Computed values

| formula | symmetry | case | method | remark | result |
|---|---|---|---|---|---|
| CuGeAsS | R3m | - | GW (G₀W₀@HSE06) | - | theoretical electronic band gap 0.53 eV |
| LaAlO$_{3}$ glass | - | Se$_{\mathrm{Al}}$ | HSE06 | this method failed its lab check; a learned potential made the glass; the carrier often lies away from the defect | standard deviation of the thermodynamic transition level ε(+3/+2) with respect to the VBM, over sites 0.22 eV; standard deviation of the thermodynamic transition level ε(+2/+1) with respect to the VBM, over sites 0.22 eV; standard deviation of the thermodynamic transition level ε(+3/+1) with respect to the VBM, over sites 0.20 eV |
| NiRh$_{6}$Ga | C2/m | - | r2SCAN+SOC | - | MAE per unit volume 0.19 MJ/m³; magnetic anisotropy ΔE 0.13 meV per magnetic atom |
| Sc2MoO6 | P42/mnm | at 300 K | r²SCAN | - | 50% thermal conductivity accumulation frequency at 100 nm grain size 112 cm^-1; 90% thermal conductivity accumulation frequency at 100 nm grain size 257 cm^-1 |
| GaAlSb$_{2}$ | P-4m2 | Sb$_{\mathrm{Ga}}$ | DD-RSH-CAM | further charges may be stable | (+1/+2) thermodynamic transition level above the valence band edge 0.37 eV; (+1/+2) thermodynamic transition level below the conduction band edge 0.79 eV; (0/+1) thermodynamic transition level above the valence band edge 0.67 eV; (0/+1) thermodynamic transition level below the conduction band edge 0.49 eV |
| In$_{3}$SbS$_{2}$ | Pmn2$_{1}$ | - | r2SCAN+rVV10 | - | one-dimensional r.m.s. amplitude of vibration of indium atoms at 0 K 0.047 angstrom; one-dimensional r.m.s. amplitude of vibration of antimony atoms at 0 K 0.039 angstrom; one-dimensional r.m.s. amplitude of vibration of sulfur atoms at 0 K 0.062 angstrom |
| InF$_{3}$(01-12)/MnF$_{2}$(101) stack | - | - | r2SCAN+rVV10 | - | interfacial dipole 0.44 eV |
| Be$_{5}$Te$_{3}$Se$_{2}$ | I-4m2 | - | r²SCAN | - | maximum Pockels coefficient r$_{max}$ 0.34 pm/V; (n³r)_max 5.58 pm/V; max. EO figure of merit n³r/ε$_{r}$ (ε$_{r}$ parallel to the field) 0.68 pm/V |
| Ag$_{2}$SnF$_{6}$ | P4$_{2}$/mnm | - | r2SCAN+SOC | The undoped crystal's own electrons and holes change the coefficient by 10 μV/K or more up to 10¹⁸ per cm³ at 900 K, and the second set's often at heavier doping and lower temperature too. Those values hang on the gap, and on giving electrons and holes the same relaxation time. r2SCAN usually makes a gap too narrow. HSE06 gives these bands a gap of 3.17 eV; The holes are so heavy that they may hop rather than move in bands, which the calculation assumes | intrinsic conductivity per unit relaxation time (σ/τ) at T = 900 K 0.00069 ×10¹⁸ per Ω m s |
| BaHg$_{2}$Br$_{6}$ | C2/c | - | r2SCAN+rVV10 | - | V$_{zz}$ at the Hg nucleus -35.8 ×10²¹ V/m²; asymmetry parameter of the electric field gradient at Hg 0.55 |
| LaPt$_{2}$Au$_{4}$ | I4/mmm | recoil-free γ-ray resonance absorption by gold-197 | r²SCAN | - | Mössbauer quadrupole splitting of gold 2.91 mm/s; V$_{zz}$ at the Au nucleus 23.9 ×10²¹ V/m²; asymmetry parameter of the electric field gradient at Au 0.97 |
| LaCeAg$_{2}$Sb$_{4}$ | P4mm | - | r2SCAN+rVV10 | - | Sb 5p PDOS at E$_{F}$ (states/eV/Sb atom) 0.24 |